Computed values

With optB88-vdW, we obtain for WPt2 (Immm) a density of states within about 0.2 eV of the Fermi level of 0.550 states/eV per atom and a mean Fermi velocity of 5.717 10⁵ m/s.
With r2SCAN, we obtain for zincite (ZnO) ((0001)-plane biaxial strain: +1.2%) an electron effective mass of 0.19 electron masses. In experiments on unstrained ZnO (P63mc), the electron mass is 0.29 m_e (single crystal, polaron mass, nearly isotropic, cyclotron resonance).
With HSE06, we obtain for half-Heusler ScNiSb a calculated smallest direct gap of 1.618 eV.
With PBEsol, we obtain for AlB2-type TaB2 (P6/mmm) (-1% biaxial strain in the (11-20) plane) a calculated band gap of 0.0 eV. When unstrained TaB2 (P6/mmm) is measured, the band gap is 0 eV (metallic, no gap).